First-principles data

Cu migration in bulk Al
functional: RPBE
remark: the same calculation in r2SCAN missed its lab check
migration barrier of the Cu_Al–V_Al complex: 0.51 eV